{"compound": "ScAu4", "space_group": "I4/m", "method": "r²SCAN + Boltzmann transport with electron-phonon scattering", "remark": "this method missed its lab check on Hall coefficients for a constant mean free path", "ordinary weak-field Hall coefficient at 295 K (negative if electron-like) (field along a) [×10⁻¹⁰ m³/C]": 2.36, "ordinary weak-field Hall coefficient at 295 K (negative if electron-like) (field along c) [×10⁻¹⁰ m³/C]": -0.612, "ordinary weak-field Hall coefficient at 295 K (negative if electron-like) (averaged over directions) [×10⁻¹⁰ m³/C]": 1.37, "phonon-limited Hall mobility at 295 K (from the means over directions) [cm²/(V s)]": 13}
{"compound": "gas-phase dissociative electron attachment e⁻ + SiF3(NHMe) → SiF3 + NHMe⁻", "method": "PBE0-D3(BJ)//ωB97X-D3(BJ)", "remark": "not checked against measurements", "thermochemical threshold energy at 0 K [eV]": 4.32}
{"compound": "a-Si3N4 slab terminated by NH2 (4.3 nm⁻²) and NH (4.3 nm⁻²)", "system": "reaction N-H* + Hf(NMe2)4 → N-Hf(NMe2)3* + HNMe2 (Hf(NMe2)4 = tetrakis(dimethylamido)hafnium) at a full inhibitor layer of methanesulfonic acid (bound by MeSO3H + NH2* → CH3SO3* + NH3; 3.4 per nm²), 1.16 nm² supercell, gas pressure 10 Pa", "method": "transition-state theory on r²SCAN+rVV10", "remark": "not checked against measurements; its edge-sharing tetrahedra may be unusually reactive; one patch of a glass that a learned potential made; the slab has a lower form; with estimated vibrations", "log10 of the net rate per site in s⁻¹, ignoring competing reactions (150 °C)": -22.7, "log10 of the net rate per site in s⁻¹, ignoring competing reactions (250 °C)": -19.6, "log10 of the net rate per site in s⁻¹, ignoring competing reactions (350 °C)": -17.4}
{"compound": "gas-phase ion-pair formation e⁻ + iPr-amd → CH3CHNC(CH3)NCH(CH3)2⁺ + CH3⁻ + e⁻", "system": "parent molecule: the neutral radical of the N,N'-diisopropylacetamidinato ligand", "method": "r²SCAN-D4//ωB97X-D3(BJ)", "remark": "not checked against measurements", "thermochemical threshold energy at 0 K [eV]": 8.84}
{"compound": "reaction Mo(PhEt)2* → Mo(PhEt)* + PhEt* on Mo(110)", "system": "PhEt: ethylbenzene", "method": "r²SCAN+rVV10//rev-vdW-DF2", "remark": "this method puts whole depositions too far uphill", "reaction energy (each species adsorbed separately) [eV]": -3.56}
{"compound": "wurtzite GaN with La on 25% of the cation sites", "system": "stress-free, one quasi-random Ga36La12N48 cell", "method": "r²SCAN+rVV10", "remark": "not checked against measurements", "static permittivity perpendicular to c (at fixed strain)": 14.72, "static permittivity along c (at fixed strain)": 17.19}
{"compound": "Ni2Al3", "space_group": "P-3m1", "system": "oxygen atoms inserted at random interstitial positions, defect-to-lattice-site ratio 6.0:100, DFT site search used to set the initial position", "method": "DFT (PBEsol)", "remark": "the interstitials may not be on their most stable site; many interstitials left their starting site; not fully relaxed", "typical distance from O to the nearest O [Å]": 4.01, "typical distance from O to the nearest Ni [Å]": 1.94, "typical distance from O to the nearest Al [Å]": 1.83, "typical distance from Ni to the nearest Ni [Å]": 2.69, "typical distance from Ni to the nearest Al [Å]": 2.39, "typical distance from Al to the nearest Al [Å]": 2.73}
{"compound": "second transition state in the aqueous cleavage of the Si-O bond of Si(OH)3-OSn(OH)3 (a cluster model of a silicate of Sn) by water", "system": "3 further explicit waters, in pure water, associative path; at this point: Si-O breaks", "method": "B3LYP-D4/C-PCM", "Si-O distance (bond to the leaving group) [Å]": 2.262, "magnitude of the imaginary frequency [cm-1]": 149}
{"compound": "the aqueous cleavage of the Si-O bond of Si(OH)3-OSi(OH)3 (a cluster model of SiO2) by HF with HCl", "system": "3 further explicit waters, etchant at 1 mol/L, its parts already together, associative path", "method": "r²SCAN-D4/SMD//B3LYP-D4", "remark": "this method missed its lab check; the change with temperature is unreliable", "log10 of the Eyring rate per bond in s⁻¹ (80 °C, 1 mol/L of preassociated etchant)": 4.7}
{"compound": "a-In–Ga–Zn–O with cation ratio In:Ga:Zn = 2:3:1", "system": "O atom (bonded to 1 In, 2 Ga and 1 Zn; to 1 In and 2 Ga without the defect; 3.86 Å from the defect) at interstitial H (charge -1; as H on metal; nearest metals Zn at 1.6 Å, Ga at 1.9 Å, Zn at 2.3 Å, Ga at 2.8 Å and Ga at 3.0 Å)", "method": "LAK on r²SCAN geometries", "remark": "such values missed their lab check; a learned potential made the glass; usually not the lowest form at this charge; the sign means little, as η is near 1", "quadrupole coupling C_Q of ¹⁷O [MHz]": -2.24}
{"compound": "O vacancy near the amorphous Al2O3/amorphous InGa3Zn2O8 interface", "system": "2.6 Å into the amorphous InGa3Zn2O8 from interface 1, total charge +1, reaction: H in the O vacancy → the vacancy + H on a nearby anion", "method": "HSE06 hybrid DFT", "remark": "one path at one site in one model; the products have a lower arrangement; not checked against measurements", "reverse barrier [eV]": 0.92, "reaction energy (final less initial state) [eV]": 0.01}
{"compound": "methylated silica glass (SiCOH) with three Si atoms for every two methyl groups (simulation cell Si27C18O45H54)", "system": "reaction Si-CH3 + HCl → Si-Cl + CH4 of one molecule with one Si-CH3 bond, typical-bond average, N = 3", "method": "rev-vdW-DF2 on r²SCAN+rVV10 geometries", "remark": "barely checked against measurements; the glass is a bond-switching model; probably about 0.2 eV too low, to judge by coupled cluster on molecules", "transition-state energy (relative to the free gas and the empty glass) [eV]": 1.68, "activation barrier (from the molecule's lowest state beside the bond) [eV]": 1.84}
{"compound": "wz-AlN with a cation-site Y concentration of 8.33%", "system": "single-domain (0001) epitaxial film, -1% biaxial strain, alloy modeled by one Al44Y4N48 SQS", "method": "DFT (PBEsol)", "remark": "not checked against measurements", "piezoelectric constant e33 [C/m²]": 1.59, "piezoelectric constant e31 [C/m²]": -0.75, "piezoelectric constant e15 [C/m²]": -0.44, "piezoelectric constant e31,f of a clamped film [C/m²]": -1.33}
{"compound": "an isolated pair of neutral Ti and Kr atoms", "system": "lowest electronic state found", "method": "scalar-relativistic r²SCAN", "highest occupied orbital energy (0.6 Å apart) [eV]": -3.58, "highest occupied orbital energy (0.7 Å apart) [eV]": -3.48, "highest occupied orbital energy (0.8 Å apart) [eV]": -3.47, "highest occupied orbital energy (0.9 Å apart) [eV]": -3.90, "highest occupied orbital energy (1 Å apart) [eV]": -3.71, "highest occupied orbital energy (1.1 Å apart) [eV]": -4.03}
{"compound": "gas-phase reaction GeMe3(NHEt) → GeMe3(NH2) + C2H4", "method": "PBE0-D3(BJ)", "remark": "not checked against measurements", "reaction enthalpy at 298 K [kJ/mol]": 79.1, "reaction entropy at 298 K and 1 bar [J/(mol K)]": 157}
{"compound": "PH2* → PH* + H* on the Al-terminated RuAl(100) surface", "method": "harmonic transition-state theory on rev-vdW-DF2", "remark": "this method missed its lab check on barriers; the saddle has no imaginary mode on a rigid slab", "log10 of the forward rate constant in s⁻¹ (200 °C)": 8.6, "log10 of the forward rate constant in s⁻¹ (300 °C)": 9.3, "log10 of the forward rate constant in s⁻¹ (400 °C)": 9.8, "log10 of the backward rate constant in s⁻¹ (300 °C, per site at unit coverages)": 9.0}
{"compound": "metal-insulator-metal stack of monoclinic (010) HfO2 with (001) TiN electrodes and an additional oxygen dose of 3.7 × 10¹⁴ atoms/cm²", "system": "Hf atom (bonded to 8 O at 2.14 to 2.28 Å; 3.1 Å into the monoclinic HfO2(010) from the electrode's outer plane) in a stack", "method": "LAK ΔSCF on r²SCAN geometries", "remark": "atoms' shifts narrowly missed their lab check; one small model of the interface; a final state screened by an electron from the metal, up to 1 eV under the poorly screened one; the shift's zero is unsure by a few tenths of an eV; the frozen core made Hf's shifts 21% too large in test molecules", "core-level Hf 4f binding-energy shift (relative to the mean line 3 to 5.5 Å from the metal in the monoclinic HfO2(010)) [eV]": 0.26}
{"compound": "Ti(NH)Br3* on N/Ti-terminated TiN(100)", "method": "optB88-vdW//rev-vdW-DF2", "remark": "the same calculation in rev-vdW-DF2 missed its lab check", "formation energy (against Ti(s), HBr(g), NH3(g) and H2(g)) [eV]": -7.93}
{"compound": "bare Ru(0001)", "system": "reaction Ru(chd)(CO)3 → C9H7O3Ru* + H* (by C-H scission; Ru(chd)(CO)3 = tricarbonyl(1,3-cyclohexadiene)ruthenium) at a full inhibitor layer of (dimethylamino)trimethylsilane (bound by SiMe3(NMe2) → SiC5H14N* + ½ H2; 1.9 per nm²), 1.57 nm² cell", "method": "r²SCAN+rVV10", "remark": "not checked against measurements; the inhibitors move aside, over an unknown barrier; the top may be a constrained point on the way into the layer", "transition-state energy (relative to the separated reactants) [eV]": 0.49, "shift of the transition-state energy by the inhibitor (inhibited less uninhibited surface, each at its best site) [eV]": 3.48}
{"compound": "F_i in a-In-Ga-O (In:Ga = 3:1)", "system": "site where it relaxes to a fluoride ion in the -1 charge state, F coordinated to two Ga (2.05, 2.07 Å) and one In (2.19 Å), Fermi level at the CBM, referenced to ½F2", "method": "HSE06 hybrid DFT", "remark": "a learned potential made the glass; not checked against measurements; one site in one model", "formation energy (charge -1) [eV]": -2.39}
{"compound": "wz-Ga0.75Sc0.25N with a cation-site In concentration of 2.08%", "system": "zero stress, one Ga35Sc12InN48 SQS supercell, best unconstrained minimum-energy path found for switching 48 f.u.", "method": "HSE06 on r²SCAN+rVV10 geometries", "computed band gap (at the transition state) [eV]": 3.22}
{"compound": "the transition state of the gas-phase ligand exchange Ta((CH3)3CN)(N(CH3)2)3 + Si2H6 → TaH((CH3)3CN)(N(CH3)2)2 + CH3N(CH3)SiH2SiH3", "system": "singlet path", "method": "ωB97X-D3(BJ)", "Ta-N distance (breaking bond) [Å]": 2.23, "Ta-N Mayer bond order (breaking bond)": 0.48, "Si-H distance (breaking bond) [Å]": 1.67, "Si-H Mayer bond order (breaking bond)": 0.51, "Ta-H distance (forming bond) [Å]": 2.06, "Ta-H Mayer bond order (forming bond)": 0.40}
{"compound": "wurtzite GaN with Zn on 8.33% of the cation sites and Zr on 8.33% of the cation sites", "system": "(0001) film at 0% biaxial strain, one quasi-random Ga40Zn4Zr4N48 cell", "method": "r²SCAN+rVV10", "remark": "this method missed its lab check", "optical permittivity perpendicular to c": 5.75, "optical permittivity along c": 5.97}
{"compound": "NiSi(010) (clean surface, Pnma indexing, b = shortest axis)", "system": "surface Si atom (bonded to 4 Ni and Si, and to C of the adsorbate; 0.1 Å above the adsorbate-free surface's top heavy atom) beside reacted CF3 (split into CF2 (on Si) and F (on Si)), coverage = 0.89/nm2", "method": "RPBE ΔSCF on r²SCAN+rVV10 geometries", "remark": "its lab check passed, but had no case like this; the thin slab distorts; the surface is metastable, as it has a lower form; other products may be lower", "core-level Si 2p3/2 binding energy (from the Fermi level, calibrated to one measured line) [eV]": 99.25, "core-level Si 2p3/2 binding-energy shift (relative to the substrate's own line) [eV]": -0.43}
{"compound": "aluminum nitride (AlN)", "space_group": "P63mc", "system": "ordered alloy with C substituting for 1 of 8 Al atoms, wurtzite-type, uncharged Al7CN8 cell in space group P3m1, under pure shear stress along [-12-10] on (10-10), remaining stresses relaxed", "method": "r2SCAN meta-GGA", "remark": "run without spin, though a magnetic state lies lower at the highest stress", "volume change (at 1.4% shear strain) [%]": 0.0, "volume change (at 3.5% shear strain) [%]": 0.0, "volume change (at 7% shear strain) [%]": 0.0, "volume change (at 10.5% shear strain) [%]": -0.1, "volume change (at 14% shear strain) [%]": -0.2, "volume change (at 17.5% shear strain) [%]": -0.5}
{"compound": "amorphous phase of GeSe2", "system": "reaction Se-Se + HF → Se-F + H-Se of one molecule with one Se-Se bond, at one 2.31 Å bond picked as typical, with the attacked Se bonded to 1 Se and 1 Ge, and the leaving Se to 1 Se and 1 Ge at an angle of 100° to the bond, with the molecule beside it, before it reacts", "method": "r²SCAN+rVV10", "remark": "a learned potential made the glass", "Bader charge of the attacked Se [e]": -0.17, "Bader charge of the leaving Se [e]": -0.20, "Bader charge of the molecule's F [e]": -0.79, "Bader charge of the transferred H [e]": 0.72}
{"compound": "low-density a-InGaZnO4 model with ρ = 4.75 g·cm⁻³", "system": "Zn atom (bonded to 4 O; 3.69 Å from the defect) at an O vacancy holding two H (charge +2; as one H on metal and a hydroxyl; the missing O was bonded to 1 In and 3 Zn; nearest metals Zn at 1.9 Å, In at 1.9 Å, Zn at 2.0 Å, Zn at 3.1 Å and Zn at 3.2 Å)", "method": "r2SCAN meta-GGA", "remark": "such values missed their lab check; a learned potential made the glass", "quadrupole coupling C_Q of ⁶⁷Zn [MHz]": 38.4, "field-gradient asymmetry η": 0.41}
{"compound": "diamond cubic Si", "space_group": "Fd-3m", "system": "Nb on Si's site, charge 0, spin 1/2, about D2d symmetry, nucleus: Si with 3 Si at 2.34 to 2.35 Å and 1 Nb at 2.51 Å, 2.51 Å from the atom with the most spin, mean of 4 alike", "method": "PBEsol on HSE06 geometries", "remark": "the isotropic part lacks core polarization", "isotropic ²⁹Si hyperfine coupling a [MHz]": 23.0, "axial ²⁹Si hyperfine coupling b (A∥ = a + 2b) [MHz]": 0.70}
{"compound": "5-layer stack of BN in Ab Bc Ca Ab Bc stacking", "system": "site letters run upward through the stack, cations lowercase and anions uppercase", "method": "DFT-LDA", "remark": "not checked against measurements; the LDA lacks long-range dispersion", "interlayer binding energy (per interface) [meV/Å²]": 10.27}
{"compound": "anatase titania", "system": "Fe_Ti defect, charge 0, spin 2, about D2d symmetry, nucleus: Ti with 6 O at 1.88 to 2.01 Å, 3.04 Å from the atom with the most spin, mean of 4 alike", "method": "DD-PBE0 on HSE06 geometries", "remark": "not checked against measurements", "quadrupole coupling eQVzz/h of ⁴⁷Ti [MHz]": 4.35}
{"compound": "bare W(110)", "system": "H2O adsorbed on a full inhibitor layer of (dimethylamino)trimethylsilane (bound by SiMe3(NMe2) → SiC5H14N* + ½ H2; 2.0 per nm²), 1.48 nm² cell", "method": "r²SCAN+rVV10", "remark": "this method missed its lab check on layers' densities and losses", "molecular adsorption energy (negative if bound) [eV]": -0.33}
{"compound": "single K atom on freestanding monolayer h-BN with one B vacancy", "system": "at the energy maximum along the penetration reaction coordinate", "method": "r²SCAN+rVV10", "distance from the sheet's mid-plane [Å]": 0.09, "Bader charge of K [e]": 0.78, "Hirshfeld moment of K [μB]": 0.15, "net spin moment [μB]": 2, "shortest K-N distance [Å]": 2.18, "shortest K-B distance [Å]": 2.59}